Simulation summary

La2Ti2O7 (space group Fd-3m, cubic), on the lattice of La2Zr2O7
functional: PBE
average electron effective mass: 0.98 m_e